Computed values

HSE predicts that a neutral Ga-on-Ir antisite defect (site 1 of 3) in La₂Ir₄CuGa₃ [P4̄m2] (30 atoms per supercell) has a density of states within about 0.4 eV of the Fermi level of 0.352 states/eV per atom.

OFR2 gives B substituting for P in BaPdP [P213] (1 in 16) a density of states within about 0.4 eV of the Fermi level of 0.428 states/eV per atom.

HSE predicts that a substitutional Ir impurity at the Co site in FeCoNiAl [F4̄3m] (1-in-8 replacement) has a density of states within about 0.4 eV of the Fermi level of 0.245 states/eV per atom, a spin polarisation near the Fermi level of -24.58 %, a net spin moment of the cell of 45.13 μB and a largest spin moment on one atom of 3.453 μB.

MVS gives MoVSe2Te2 [P-6m2] a density of states within about 0.4 eV of the Fermi level of 0.427 states/eV per atom, a spin polarisation near the Fermi level of 6.03 % and a largest spin moment on one atom of 1.167 μB.

HSE predicts that a neutral Pd-on-Cu antisite defect (site 3 of 3) in PdCu₆ [R3̄m] (28 atoms per supercell) has a density of states within about 0.4 eV of the Fermi level of 0.229 states/eV per atom.

GGA-PBEsol gives a neutral Ag-on-Pd antisite (6-fold site) in AgPd2AuO4 [P2/m] (24-atom cell) a density of states within about 0.4 eV of the Fermi level of 0.395 states/eV per atom.

r²SCAN+D3(BJ)-ATM predicts that A15 V₃Au has a density of states within about 0.4 eV of the Fermi level of 1.325 states/eV per atom.

r²SCAN predicts that Ge substituting for Sn in Nb6FeSn2 [P31m] (1 in 6) has a density of states within about 0.4 eV of the Fermi level of 0.676 states/eV per atom.

optB86b-vdW gives a substitutional W impurity at the Nb site (site 1 of 3) in ordered Ta₁.₂₅Nb₀.₇₅C [Cm] (16.7% W doping) a density of states within about 0.4 eV of the Fermi level of 0.342 states/eV per atom.

r²SCAN+SOC gives a neutral Mo vacancy (site 2 of 2) in NbMo₅Ir₂ [P4̄m2] (32 atoms per supercell) a density of states within about 0.4 eV of the Fermi level of 0.971 states/eV per atom.

GGA-PBEsol gives a neutral Ge-on-Si antisite in La2Ni2GeSi [P4mm] (24-atom cell) a density of states within about 0.4 eV of the Fermi level of 0.847 states/eV per atom.

r²SCAN gives Ag₂CuTiS₄ [I4̄2m] (remark: doubtful: the average over energy may be far from the value at the Fermi level itself, and can even change the other way) a density of states within about 0.4 eV of the Fermi level of 0.541 states/eV per atom.

r²SCAN+D3(BJ)-ATM+SOC predicts that a neutral Ti-on-W antisite defect in WTiC₂ [Pmm2] (32 atoms per supercell) has a density of states within about 0.4 eV of the Fermi level of 0.649 states/eV per atom.

mTASK predicts that kingstonite (Rh3S4) [C2/m] has a density of states within about 0.4 eV of the Fermi level of 0.221 states/eV per atom.

r²SCAN predicts that a neutral Co vacancy (site 3 of 5) in NbCo3 [P3m1] (36-atom cell) (remark: not the ground state) has a density of states within about 0.4 eV of the Fermi level of 1.094 states/eV per atom, a spin polarisation near the Fermi level of -29.88 %, a net spin moment of the cell of 43.15 μB and a largest spin moment on one atom of 1.839 μB.

r²SCAN+SOC predicts that Ga substituting for Ge in ScAgGe [P-6m2] (1 in 12) has a density of states within about 0.4 eV of the Fermi level of 0.255 states/eV per atom.

AM05 gives Ag₈Si [C2/m] (remark: doubtful) a density of states within about 0.4 eV of the Fermi level of 0.265 states/eV per atom.

HSE predicts that a substitutional Ge impurity at the Sn site (site 2 of 3) in MgLa₂Sn₈ [Cmmm] (1-in-24 replacement) has a density of states within about 0.4 eV of the Fermi level of 0.438 states/eV per atom.

SOGGA11 gives YNiP [P6₃/mmc] a density of states within about 0.4 eV of the Fermi level of 0.480 states/eV per atom.

r²SCAN predicts that a neutral Cr-on-Nb antisite in Nb2CrFe3 [R-3m] (24-atom cell) (remark: doubtful) has a density of states within about 0.4 eV of the Fermi level of 0.988 states/eV per atom, a spin polarisation near the Fermi level of -0.12 %, a net spin moment of the cell of 22.66 μB and a largest spin moment on one atom of 2.876 μB.

GGA-PBEsol predicts that a neutral Au vacancy (site 4 of 7) in Au14CuGe [Amm2] (32-atom cell) has a density of states within about 0.4 eV of the Fermi level of 0.332 states/eV per atom.

GGA-PBEsol predicts that Ag₃PtAu₄Al₈ [P1] (remark: doubtful) has a density of states within about 0.4 eV of the Fermi level of 0.223 states/eV per atom.

GGA-PBEsol predicts that Mg substituting for Sn in alpha-Sn [Fd-3m] (1 in 32) (remark: doubtful) has a density of states within about 0.4 eV of the Fermi level of 0.268 states/eV per atom.

r²SCAN+SOC gives a substitutional Hf impurity at the Sc site in MgLaSc₂Pd₄ [R3̄m] (1-in-8 replacement) a density of states within about 0.4 eV of the Fermi level of 0.615 states/eV per atom.